* V3Rh on SiGe(001): r2SCAN with HSE06 band edges (remark: this method failed its lab check) electron Schottky barrier 0.61 eV, hole Schottky barrier 0.43 eV
* Ti$_{3}$B$_{4}$(001)/CaPtO$_{3}$(011) contact: r2SCAN+rVV10 with HSE06 band edges (remark: this method failed a lab check: a barrier's change between two metals on one substrate) electron Schottky barrier 1.48 eV, hole Schottky barrier 1.63 eV
* Hf$_{0.6}$Si$_{0.4}$O$_{2}$/GaSb interface: r2SCAN with hybrid band edges (remark: a learned potential made the glass; this method failed its lab check) conduction band offset (insulator relative to the semiconductor) 2.947 eV, valence band offset (hole barrier) 3.909 eV
* Pt3Te4 on 6H-SiC(0001): r2SCAN with HSE06 band edges (remark: this method failed its lab check) electron Schottky barrier 0.79 eV, hole Schottky barrier 2.12 eV
* Ag(111) contact to monolayer WSi$_{2}$N$_{4}$: r2SCAN+rVV10 with HSE06 band edges (remark: this method failed a lab check: a barrier's change between two contacts, against spectra) electron Schottky barrier 0.591 eV, hole Schottky barrier 2.103 eV
* TaTe$_{2}$(20-1)/Si$_{2}$N$_{2}$O(100) contact: r2SCAN+rVV10 with HSE06 band edges (remark: this method failed a lab check: a barrier's change between two metals on one substrate) electron Schottky barrier 3.20 eV, hole Schottky barrier 3.46 eV
* TiAl(101) on Ga2O3(100) (β-gallia structure): r2SCAN+rVV10 with HSE06 band edges electron Schottky barrier 0.08 eV
* NbB$_{2}$/AlN(000-1) interface: r2SCAN with HSE06 band edges (remark: this method failed its lab check) electron Schottky barrier 2.82 eV, hole Schottky barrier 2.79 eV
* HfGa3 on AlN(10-10): r2SCAN with HSE06 band edges (remark: this method failed its lab check) electron Schottky barrier 2.35 eV, hole Schottky barrier 3.25 eV
* W(110) contact to monolayer PdSe$_{2}$: r2SCAN+rVV10 with HSE06 band edges (remark: the sheet didn't stay whole; this method failed a lab check: a barrier's change between two contacts, against spectra) electron Schottky barrier 1.171 eV, hole Schottky barrier 1.074 eV
* MgPd(110)/AgGaS$_{2}$(110) contact: r2SCAN+rVV10 with HSE06 band edges (remark: this method failed a lab check: a barrier's change between two metals on one substrate) electron Schottky barrier 0.76 eV, hole Schottky barrier 1.51 eV
* VSi2 on GaN(0001): r2SCAN with HSE06 band edges (remark: this method failed its lab check) electron Schottky barrier 1.28 eV, hole Schottky barrier 1.87 eV
* body-centered cubic W(110)/NaErS$_{2}$(10-14) contact: r2SCAN+rVV10 with HSE06 band edges (remark: this method failed a lab check: a barrier's change between two metals on one substrate; 4f levels left out) electron Schottky barrier 0.56 eV, hole Schottky barrier 2.58 eV
* Fe(110) on top of HfO$_{2}$(001) (baddeleyite structure): r2SCAN+rVV10 with HSE06 band edges electron Schottky barrier 1.65 eV
* BaNb$_{4}$O$_{6}$(001)/BeO(10-10) contact: r2SCAN+rVV10 with HSE06 band edges (remark: this method failed a lab check: a barrier's change between two metals on one substrate) electron Schottky barrier 5.51 eV, hole Schottky barrier 4.08 eV
* Mo$_{3}$Si/Si(110) interface, with Ge segregation: r2SCAN with HSE06 band edges (remark: this method failed its lab check) electron Schottky barrier 0.51 eV, hole Schottky barrier 0.61 eV